Simulation summary

We ran rev-vdW-DF2 on SiHI2 adsorbed on Ru/Si-terminated CsCl-type RuSi(110) precovered with 6.2 CO per nm² (0.97 nm² cell) and found that its minimum adsorbate–surface I–Ru distance is 2.88 Å, its minimum adsorbate–surface Si–Ru distance is 2.38 Å, its largest I-Si bond length inside the adsorbate is 2.58 Å and its intra-adsorbate Si–H bond length is 1.50 Å.